First-principles data

MnGa2Al6 intermetallic (P-62m), +2% axial strain in the [0001] direction
functional: MACE-MPA-0 (machine-learned potential)
energy relative to the unstrained cell: 0.838 meV/atom
uniaxial stress, positive in tension: 0.854 GPa

La2NiCu (Amm2), +2.25% shear strain between [100] and [001]
functional: PET-OMat-S (machine-learned potential)
energy relative to the unstrained cell: 0.629 meV/atom
shear stress: 0.378 GPa

Pb4Bi4Se5Te5 (Pm), (001) in-plane biaxial strain of +2.4%
functional: r2SCAN+rVV10
energy relative to the unstrained cell: 7.789 meV/atom
mean in-plane stress, positive in tension: 1.614 GPa

4H-SiC, +4.5% shear deformation between [1-100] and [11-20]
functional: EDIP (force field)
energy relative to the unstrained cell: 9.961 meV/atom
shear stress: 6.727 GPa

GaBN2 (P-4m2), -1% axial strain in the [110] direction
functional: SCAN+rVV10
energy relative to the unstrained cell: 0.929 meV/atom
uniaxial stress, positive in tension: -3.242 GPa

HfNiGa (P-62m), +1% uniaxial strain along [0001]
functional: MACE-MPA-0 (machine-learned potential)
energy relative to the unstrained cell: 0.308 meV/atom
uniaxial stress, positive in tension: 0.628 GPa

BaSiO3 (P212121), (001) in-plane biaxial strain of -2.4%
functional: rigid-ion Morse (force field)
energy relative to the unstrained cell: 6.247 meV/atom
mean in-plane stress, positive in tension: -2.563 GPa

alpha-PbO2 (Pbcn), -2.4% uniaxial strain along [100]
functional: DFT (PBEsol)
energy relative to the unstrained cell: 1.927 meV/atom
uniaxial stress, positive in tension: -1.755 GPa

double perovskite Ba2YSbO6 (Fm-3m), +6.75% shear deformation between [110] and [001]
functional: PET-OMAD-S (machine-learned potential)
energy relative to the unstrained cell: 13.97 meV/atom
shear stress: 4.545 GPa

ZrTaNb (P3m1), -3.6% biaxial strain in the (0001) plane, other dimensions held
functional: SevenNet-0 (machine-learned potential)
energy relative to the unstrained cell: 52.01 meV/atom
mean in-plane stress, positive in tension: -12.86 GPa

ZrTi2VC4 (zirconium titanium vanadium carbide) (C2/m), (001) in-plane biaxial strain of -1.2%
functional: r2SCAN meta-GGA
energy relative to the unstrained cell: 5.730 meV/atom
mean in-plane stress, positive in tension: -7.170 GPa

cooperite (PtS), (001) in-plane biaxial strain of +0.75%
functional: rSCAN
energy relative to the unstrained cell: 1.021 meV/atom
mean in-plane stress, positive in tension: 1.273 GPa

BaSe2Mo2O11 (Cmc21), (010) in-plane biaxial strain of +1.5%
functional: optB88-vdW
energy relative to the unstrained cell: 2.299 meV/atom
mean in-plane stress, positive in tension: 1.676 GPa

SnPb2Si13 (P-42m), -2.4% biaxial strain in the (001) plane
functional: SG4
energy relative to the unstrained cell: 10.91 meV/atom
mean in-plane stress, positive in tension: -3.250 GPa

C28H14Cl2N4 (P-1), +2.25% biaxial strain in the (001) plane, other dimensions held
functional: r2SCAN+D3(BJ)
energy relative to the unstrained cell: 0.784 meV/atom
mean in-plane stress, positive in tension: 0.483 GPa

MoAu5 intermetallic (P2/m), (001) in-plane biaxial strain of -0.8%
functional: EAM (force field)
energy relative to the unstrained cell: 0.460 meV/atom
mean in-plane stress, positive in tension: -0.550 GPa